Task: estimate the r2SCAN+rVV10 result for the reaction O-SiH2Me* + O3 → O-SiH2(OOOMe)* (oxidant's insertion; following O-H* + SiH3Me → O-SiH2Me* + H2; the grafted Si is bonded to one O of the surface) on alpha-cristobalite SiO₂ (101) surface, single silanol coverage 4.9 /nm² (surface supercell of 1.63 nm²) (remark: not checked against measurements).
Answer: adsorption energy before reaction (negative if bound) -0.33 eV and reaction energy relative to the separated reactants -3.05 eV

Task: estimate the RPBE//r2SCAN+rVV10 result for the reaction Ge-H* + TiCl4 → Ge-TiCl3* + HCl (ligand exchange on a hydrogen-ended surface) on Ge(111), with one H on each top Ge atom (1.25 nm² cell) (remark: not checked against measurements).
Answer: adsorption energy before reaction (negative if bound) 0.20 eV, reaction energy after desorption of the gaseous product, relative to the separated reactants 1.36 eV, reaction energy ΔE, separated reactants → adsorbed products (before desorption) 1.44 eV and desorption energy of the volatile product -0.09 eV